Calculated properties

Formula, Symmetry, System, Functional, Result
CaAu2O4, I41/a, -, r2SCANh, formation enthalpy -1.19 eV/atom
CsInO2, "Pbca, orthorhombic", -, r2SCAN+rVV10, formation enthalpy -1.73 eV/atom
Li19Cu2Zn3Si8, "P-4, tetragonal", "wavelength: 633, thickness: 10", DFT (PBEsol), reflectance difference between polarizations at 633 nm 0 points; spectrally averaged (400–700 nm) volume-normalised absorption of a small nanosphere in water 6.9 μm² per μm³; spectrally averaged (700–1350 nm) volume-normalised absorption of a small nanosphere in water 20.9 μm² per μm³; ⟨ε2^inter⟩ (λ = 800–2500 nm) 9.5
Lu2Ni2O7, "Fd-3m, cubic", -, r2SCAN+U, net magnetic moment μ 0.00 Bohr magnetons per atom
LaAgSn2(P2S6)2, P1, -, r2SCAN meta-GGA, volume 23.1 A^3/atom
Pt2VO6, "C2/m, monoclinic", temperature: 300, Boltzmann equation in the hybrid HSE06, "mean phonon Γ/ω (HSE06, 300 K) 0.8 %; fractional contribution of the wave-like channel to κph at room temperature (BTE, HSE06 force constants) 0.42 %"
Li3Ti4Pt4In3Sn, "R3m, rhombohedral", -, "HSE06, on the structure from r2SCAN+rVV10, of the electrons alone, at long wavelengths", birefringence Δn calculated with HSE06 0.002; refractive index n (HSE06) 4.271
MoO2, P63/mmc, temperature: 300, r2SCAN+rVV10, "c-axis phonon thermal conductivity κph at room temperature (Boltzmann transport equation, r²SCAN meta-GGA) 3.05 W/mK; ΔκL/κL from natural to isotopically pure composition (r2SCAN+vdW, 300 K) 19.0 %"
Hf2ZrN4, "Fd-3m, cubic", "carriers: electrons, per-atom: 0.1", r2SCAN meta-GGA, Tc at 0.1 e/atom electron doping (r2SCAN) 10.5 K; r2SCAN-based critical temperature for superconductivity in anisotropic theory under n-type doping of 0.1 electrons per atom 17.9 K; r2SCAN λep at 0.1 e⁻/atom doping 0.64; logarithmic average phonon frequency ω_log at a doping of 0.1 electrons per atom in r2SCAN 36.1 meV
InAsS4, I-4, -, DD-r2SCANH with spin-orbit coupling, excess of the smallest direct bandgap over the fundamental bandgap at the DD-r2SCANH level 0.44 eV
DyCuAu, I4mm, -, DFT (PBEsol), ρ(300 K) 13.8 μΩ·cm
SrLaTiO4, "I4mm, tetragonal", "double counting: following, bands: r2scan, kelvin: 600", r2SCAN+DMFT at 600 K, resistivity change with the assumed scattering rate scaled by 0.1 57 %